Calculated properties

the MnFe2Co3(100) surface (#65) (8.3 Å film) was studied in HSE06 (remark: doubtful: it includes the strain energy of another functional's geometry), where its surface formation energy equals 1.96 J/m2. Ca substituting for Rb in RbICl (P-1) (1 in 10) was studied in BEEF-vdW, where its theoretical largest energy gap near the Fermi level equals 0.845 eV and its theoretical gap between the highest occupied and lowest unoccupied levels equals 0.641 eV. Within r2SCAN, the Au2Bi3(0001) surface (#194) (20.0 Å film) is found to have a theoretical band gap of 0.00 eV. Nitrogen at the oxygen position (1-fold site) in AgCrO3F (#12) (16.7% N) was studied in DD-RSH-CAM (remark: doubtful), where its theoretical largest energy gap near the Fermi level equals 2.694 eV, its theoretical gap between the highest occupied and lowest unoccupied levels equals 2.694 eV, its total spin moment ms of the cell equals 1 μB and its largest on-site spin moment equals 1.637 μB. Within PBEsol, mercury at the indium position (site 3 of 8) in ordered InP0.375As0.625 (#156) (1 in 24) is found to have a substitutional energy of 1.09 eV. Within HSE06, the (110) surface of Hf5Fe4Zn (P4/mmm) (8.8 Å film) (remark: doubtful: it includes the strain energy of another functional's geometry) is found to have a surface formation energy of 2.58 J/m2. Within r²SCAN+D3(BJ)-ATM, the neutral bromine self-interstitial in Li5NBr2 (#71) (40-atom cell, from the pure elements) is found to have a formation energy E_f of 0.19 eV. Within PBEsol, the CrAl8(001) surface (#139) (7.8 Å film) is found to have a workfunction of 4.39 eV. Cadmium at the titanium position in geikielite (MgTiO3) (12.5% Cd) was studied in r2SCAN, where its total spin moment ms of the cell equals 2 μB and its largest on-site spin moment equals 0.367 μB. Within WC, a neutral thallium vacancy in Tl2ZnSiTe4 (#121) (32-atom cell) is found to have a theoretical largest energy gap near the Fermi level of 0.922 eV and a theoretical gap between the highest occupied and lowest unoccupied levels of 0.000 eV. Within PBEsol+D3(BJ), nitrogen at the sulfur position (next to 1 Ge) in melilite-type Sr2ZnGe2OS6 (1 in 12) is found to have a total spin moment ms of the cell of 1 μB and a largest on-site spin moment of 0.775 μB. The (001) surface of LaFeSi2 (Cmcm) (6.0 Å film) was studied in HSE06, where its theoretical band gap equals 0.00 eV.